Computed values

| Crystal | Symmetry | System | Theory | Remark | Result | lab value |
|---|---|---|---|---|---|---|
| TiVCu | Cmmm | on the lattice of HfTiCu | DFT-r2SCAN | doubtful | N(E) within ~0.2 eV of EF 0.556 states/eV per atom; DOS spin polarization near EF 17.94 %; isotropic shear modulus μ (Hill approximation) 26.21 GPa; E_VRH 66.92 GPa; largest local spin magnetic moment μ_spin 2.058 Bohr magnetons; polycrystalline Poisson's ratio ν (Hill average) 0.277 | - |
| Ni2Cu2Zn | R-3m | - | DFT-PBEsol | - | N(E) within ~0.2 eV of EF 0.927 states/eV per atom; DOS spin polarization near EF -53.40 %; isotropic shear modulus μ (Hill approximation) 64.73 GPa; E_VRH 172.7 GPa; C11 291.6 GPa; C12 126.9 GPa | - |
| PtCuPTe2 | Cmc21 | -1% biaxial strain in the (100) plane | DFT-PBEsol | - | N(E) within ~0.2 eV of EF 0.217 states/eV per atom; total energy per atom referenced to zero strain 2.240 meV/atom; average in-plane stress (tensile positive) -1.696 GPa | - |
| YNi3Si2 | P6/mmm | on the lattice of YRh3Si2 | DFT-PBEsol | - | N(E) within ~0.2 eV of EF 0.754 states/eV per atom; largest local spin magnetic moment μ_spin 0.000 Bohr magnetons | - |
| Pd2AuAgSn4 | P-3m1 | +1.5% uniaxial strain along [0001] | vdW-DF3-opt2 | - | N(E) within ~0.2 eV of EF 0.366 states/eV per atom | - |
| ScPdSn | P-62m | +2% uniaxial strain along [0001], other dimensions held | DFT-r2SCAN | - | N(E) within ~0.2 eV of EF 0.330 states/eV per atom; total energy per atom referenced to zero strain 2.943 meV/atom; σ (uniaxial, tension positive) 2.371 GPa | - |
| AuNi2InSn4 | P-3m1 | - | DFT-PBEsol | - | N(E) within ~0.2 eV of EF 0.410 states/eV per atom; isotropic shear modulus μ (Hill approximation) 37.88 GPa; E_VRH 99.67 GPa; C11 139.5 GPa; C12 69.43 GPa; C13 57.67 GPa | - |
| TaW2N3 | R32 | - | DFT (LDA) | - | N(E) within ~0.2 eV of EF 0.463 states/eV per atom | - |
| Co4Ga3Al | R-3m | at 4.5 GPa | HSEsol | - | N(E) within ~0.2 eV of EF 0.239 states/eV per atom | - |
| ScAlSi2 | P-3m1 | - | r2SCAN+SOC | - | N(E) within ~0.2 eV of EF 0.239 states/eV per atom | - |
| TiRuRhTl | F-43m | on the lattice of TiRuRhAl | WC | - | N(E) within ~0.2 eV of EF 0.157 states/eV per atom; Fermi-surface average of vF 3.838 10⁵ m/s | - |
| Sm2ZnSi | P4/mmm | - | PBEsol+SOC | doubtful | N(E) within ~0.2 eV of EF 4.254 states/eV per atom | - |
| Pt4PdNi5 | P4/mmm | - | DFT-r2SCAN | - | N(E) within ~0.2 eV of EF 1.056 states/eV per atom; DOS spin polarization near EF -67.26 %; largest local spin magnetic moment μ_spin 0.960 Bohr magnetons; μ_orb of the most magnetic element 0.055 Bohr magnetons | - |
| C11b niobium disilicide | - | - | vdW-DF-cx | - | N(E) within ~0.2 eV of EF 0.317 states/eV per atom; Fermi-surface average of vF 6.761 10⁵ m/s | - |
| HfFeSb | P63mc | - | DFT-HSE06 | - | N(E) within ~0.2 eV of EF 0.287 states/eV per atom; DOS spin polarization near EF -23.48 %; largest local spin magnetic moment μ_spin 2.376 Bohr magnetons | - |
| In2Al3N3P2 | R3m | - | DFT-HSE06 | - | N(E) within ~0.2 eV of EF 0.055 states/eV per atom | - |
| HfRh4In2Si | P4/mmm | +1% biaxial strain in the (001) plane | DFT-r2SCAN | - | N(E) within ~0.2 eV of EF 0.499 states/eV per atom; total energy per atom referenced to zero strain 1.756 meV/atom; average in-plane stress (tensile positive) 1.811 GPa | - |
| AgAl | Cmcm | - | DFT (LDA) | - | N(E) within ~0.2 eV of EF 0.273 states/eV per atom; Fermi-surface average of vF 10.48 10⁵ m/s | - |
| PdAu5Zn4 | Cmmm | on the lattice of PdAu5Cu4 | DFT-PBEsol | - | N(E) within ~0.2 eV of EF 0.291 states/eV per atom | - |
| Co2Ag3Ni3 | Amm2 | - | DFT-HSE06 | - | N(E) within ~0.2 eV of EF 0.253 states/eV per atom; DOS spin polarization near EF -17.73 %; largest local spin magnetic moment μ_spin 2.175 Bohr magnetons | - |
| Cu5AgSe | P4/mmm | - | HISS | - | N(E) within ~0.2 eV of EF 0.187 states/eV per atom | - |
| gamma-nickel | - | +0.75% uniaxial strain along [111] | DFT (LDA) | - | N(E) within ~0.2 eV of EF 1.766 states/eV per atom; Fermi-surface average of vF 2.709 10⁵ m/s; DOS spin polarization near EF -79.13 %; largest local spin magnetic moment μ_spin 0.604 Bohr magnetons | unstrained Ni (fcc, Fm-3m): ordered moment = 0.6 μB (for Ni, 0 K, neutron diffraction) |
| CrNi6Sn | P4/mmm | +1% uniaxial strain along [001] | DFT-PBEsol | - | N(E) within ~0.2 eV of EF 0.916 states/eV per atom; DOS spin polarization near EF 61.74 %; largest local spin magnetic moment μ_spin 1.689 Bohr magnetons; MCA energy (positive for easy-axis anisotropy) 0.007 meV/atom; Ku 0.097 MJ/m³; μ_orb of the most magnetic element 0.006 Bohr magnetons | - |
| Ta5WV4 | P4/mmm | - | HISS | - | N(E) within ~0.2 eV of EF 1.123 states/eV per atom | - |
| CoNi2Cu5 | C2/m | - | AM05 | - | N(E) within ~0.2 eV of EF 1.005 states/eV per atom; DOS spin polarization near EF -64.36 %; largest local spin magnetic moment μ_spin 1.612 Bohr magnetons | - |
| WP | I41md | - | DFT-HSE06 | - | N(E) within ~0.2 eV of EF 0.424 states/eV per atom; Fermi-surface average of vF 5.630 10⁵ m/s | - |
| Nb2Co3Ir | R-3m | - | DFT (LDA) | - | N(E) within ~0.2 eV of EF 1.568 states/eV per atom | - |
| ZrSe3 | Cmcm | at 2 GPa | GFN1-xTB (tight binding) | - | N(E) within ~0.2 eV of EF 0.486 states/eV per atom | - |
| Sc2TeN | P4/mmm | - | rSCAN | - | N(E) within ~0.2 eV of EF 0.354 states/eV per atom; Fermi-surface average of vF 6.165 10⁵ m/s | - |
| WAlS4 | Cmmm | - | DFT (LDA) | - | N(E) within ~0.2 eV of EF 0.626 states/eV per atom | - |
| elpasolite Rb2NaNiF6 | - | - | TASK | - | N(E) within ~0.2 eV of EF 0.510 states/eV per atom; DOS spin polarization near EF 100 %; largest local spin magnetic moment μ_spin 0.944 Bohr magnetons | - |
| HfIrAu | Cmcm | - | r2SCAN+rVV10 | - | N(E) within ~0.2 eV of EF 0.454 states/eV per atom | - |